DFT results

Y3Cu9Zn2 (Immm) was studied in r2SCAN meta-GGA, where its ⟨q_Bader⟩(Y) equals 1.70 e, its ⟨q_Bader⟩(Cu) equals -0.54 e and its ⟨q_Bader⟩(Zn) equals -0.11 e.
Within r2SCAN meta-GGA, monoclinic SrGaNbO5 (C2/c) is found to have a ⟨q_Bader⟩(Sr) of 1.66 e, a ⟨q_Bader⟩(Ga) of 1.94 e, a ⟨q_Bader⟩(Nb) of 2.92 e and a ⟨q_Bader⟩(O) of -1.31 e.
orthorhombic CrCo2Ir (Cmcm) was studied in r2SCAN meta-GGA, where its ⟨q_Bader⟩(Cr) equals 0.90 e, its ⟨q_Bader⟩(Co) equals 0.06 e and its ⟨q_Bader⟩(Ir) equals -1.03 e.
Within r2SCAN meta-GGA, orthorhombic PdCu4Au3 (Pmma) is found to have a ⟨q_Bader⟩(Pd) of -0.22 e, a ⟨q_Bader⟩(Cu) of 0.33 e and a ⟨q_Bader⟩(Au) of -0.37 e.
cubic Rh2MnIn (Fm-3m) was studied in r2SCAN meta-GGA, where its ⟨q_Bader⟩(Rh) equals -0.74 e, its ⟨q_Bader⟩(Mn) equals 0.85 e and its ⟨q_Bader⟩(In) equals 0.64 e.
Within r²SCAN+rVV10, orthorhombic FrHCl2 (Immm) is found to have a ⟨q_Bader⟩(Fr) of 0.90 e, a ⟨q_Bader⟩(H) of 0.41 e and a ⟨q_Bader⟩(Cl) of -0.65 e.
Cu4Au3Al (P4/mmm) was studied in r2SCAN meta-GGA, where its ⟨q_Bader⟩(Cu) equals -0.04 e, its ⟨q_Bader⟩(Au) equals -0.52 e and its ⟨q_Bader⟩(Al) equals 1.75 e.
monoclinic Tl2CeU2S6 (C2/m) was studied in r²SCAN+rVV10, where its ⟨q_Bader⟩(Tl) equals 0.62 e, its ⟨q_Bader⟩(Ce) equals 1.87 e, its ⟨q_Bader⟩(U) equals 2.03 e and its ⟨q_Bader⟩(S) equals -1.19 e.
Within r²SCAN+rVV10, Cs2CuPS4 (Fddd) is found to have a ⟨q_Bader⟩(Cs) of 0.83 e, a ⟨q_Bader⟩(Cu) of 0.47 e, a ⟨q_Bader⟩(P) of 1.52 e and a ⟨q_Bader⟩(S) of -0.91 e.
Within r2SCAN meta-GGA, hexagonal CaPd3Ga2 (P6/mmm) is found to have a ⟨q_Bader⟩(Ca) of 1.46 e, a ⟨q_Bader⟩(Pd) of -0.69 e and a ⟨q_Bader⟩(Ga) of 0.30 e.
rhombohedral V3Mo4 (R-3) was studied in r2SCAN meta-GGA, where its ⟨q_Bader⟩(V) equals 0.66 e and its ⟨q_Bader⟩(Mo) equals -0.50 e.
NbV8W3 (P3m1) was studied in r2SCAN meta-GGA, where its ⟨q_Bader⟩(Nb) equals 0.70 e, its ⟨q_Bader⟩(V) equals 0.18 e and its ⟨q_Bader⟩(W) equals -0.71 e.
SrBi3 (Immm) was studied in r²SCAN+rVV10, where its ⟨q_Bader⟩(Sr) equals 1.35 e and its ⟨q_Bader⟩(Bi) equals -0.45 e.
monoclinic Nb6VW2 (C2/m) was studied in r2SCAN meta-GGA, where its ⟨q_Bader⟩(Nb) equals 0.23 e, its ⟨q_Bader⟩(V) equals 0.55 e and its ⟨q_Bader⟩(W) equals -0.95 e.
triclinic Pd13Se2 (P-1) was studied in r2SCAN meta-GGA, where its ⟨q_Bader⟩(Pd) equals 0.00 e and its ⟨q_Bader⟩(Se) equals 0.00 e.
C12H8CuN4O2 (P21) was studied in r²SCAN+rVV10, where its ⟨q_Bader⟩(Cu) equals 1.18 e, its ⟨q_Bader⟩(C) equals 0.21 e, its ⟨q_Bader⟩(O) equals -1.22 e, its ⟨q_Bader⟩(N) equals -0.48 e and its ⟨q_Bader⟩(H) equals 0.08 e.
monoclinic Cr2(PO4)I (P2_1/c) was studied in r²SCAN+U, where its ⟨q_Bader⟩(Cr) equals 1.45 e, its ⟨q_Bader⟩(P) equals 3.89 e, its ⟨q_Bader⟩(O) equals -1.54 e and its ⟨q_Bader⟩(I) equals -0.63 e.
melilite-type Ba2MgSi2O7 was studied in r2SCAN meta-GGA, where its ⟨q_Bader⟩(Ba) equals 1.64 e, its ⟨q_Bader⟩(Mg) equals 1.76 e, its ⟨q_Bader⟩(Si) equals 3.30 e and its ⟨q_Bader⟩(O) equals -1.66 e.
Within r2SCAN meta-GGA, orthorhombic Mg3RhGa2 (Immm) is found to have a ⟨q_Bader⟩(Mg) of 1.51 e, a ⟨q_Bader⟩(Rh) of -1.69 e and a ⟨q_Bader⟩(Ga) of -1.42 e.
Within r2SCAN meta-GGA, monoclinic Ca3SiO4Cl2 (P2_1/c) is found to have a ⟨q_Bader⟩(Ca) of 1.62 e, a ⟨q_Bader⟩(Si) of 3.29 e, a ⟨q_Bader⟩(O) of -1.62 e and a ⟨q_Bader⟩(Cl) of -0.83 e.
Within r2SCAN meta-GGA, rhombohedral FePt4 (R-3m) is found to have a ⟨q_Bader⟩(Fe) of 0.72 e and a ⟨q_Bader⟩(Pt) of -0.18 e.
cubic La6Mg23Ge (Fm-3m) was studied in r2SCAN meta-GGA, where its ⟨q_Bader⟩(La) equals 1.12 e, its ⟨q_Bader⟩(Mg) equals -0.21 e and its ⟨q_Bader⟩(Ge) equals -1.92 e.
Within r2SCAN meta-GGA, tetragonal La2YMg5 (I4/mmm) is found to have a ⟨q_Bader⟩(La) of 0.63 e, a ⟨q_Bader⟩(Y) of 0.84 e and a ⟨q_Bader⟩(Mg) of -0.42 e.
orthorhombic ZrNb2Ru5B2 (Cmmm) was studied in r2SCAN meta-GGA, where its ⟨q_Bader⟩(Zr) equals 1.70 e, its ⟨q_Bader⟩(Nb) equals 1.31 e, its ⟨q_Bader⟩(Ru) equals -0.73 e and its ⟨q_Bader⟩(B) equals -0.32 e.
Within r²SCAN+rVV10, monoclinic SAt2O6 (C2/c) is found to have a ⟨q_Bader⟩(S) of 4.04 e, a ⟨q_Bader⟩(At) of 1.76 e and a ⟨q_Bader⟩(O) of -1.26 e.
Within r²SCAN+rVV10, orthorhombic As2S3 (Pnma) is found to have a ⟨q_Bader⟩(As) of 0.91 e and a ⟨q_Bader⟩(S) of -0.60 e.
Within r2SCAN meta-GGA, orthorhombic Nd3Co3Ga (Cmcm) is found to have a ⟨q_Bader⟩(Nd) of 1.16 e, a ⟨q_Bader⟩(Co) of -0.92 e and a ⟨q_Bader⟩(Ga) of -0.70 e.
C13H14BN3O (P1) was studied in r²SCAN+rVV10, where its ⟨q_Bader⟩(C) equals 0.15 e, its ⟨q_Bader⟩(H) equals 0.07 e, its ⟨q_Bader⟩(B) equals 2.25 e, its ⟨q_Bader⟩(O) equals -1.33 e and its ⟨q_Bader⟩(N) equals -1.30 e.
Within r²SCAN+rVV10, SrLa3P4 (P2/c) is found to have a ⟨q_Bader⟩(Sr) of 1.43 e, a ⟨q_Bader⟩(La) of 1.71 e and a ⟨q_Bader⟩(P) of -1.64 e.
Within r2SCAN meta-GGA, tetragonal YZn3Al (I4mm) is found to have a ⟨q_Bader⟩(Y) of 1.65 e, a ⟨q_Bader⟩(Zn) of -0.76 e and a ⟨q_Bader⟩(Al) of 0.61 e.
Within r2SCAN meta-GGA, orthorhombic AgAu6Zn5 (Cmmm) is found to have a ⟨q_Bader⟩(Ag) of 0.17 e, a ⟨q_Bader⟩(Au) of -0.56 e and a ⟨q_Bader⟩(Zn) of 0.63 e.
monoclinic NaGd2RuO6 (P2_1/c) was studied in r2SCAN meta-GGA, where its ⟨q_Bader⟩(Na) equals 0.86 e, its ⟨q_Bader⟩(Gd) equals 2.17 e, its ⟨q_Bader⟩(Ru) equals 2.10 e and its ⟨q_Bader⟩(O) equals -1.22 e.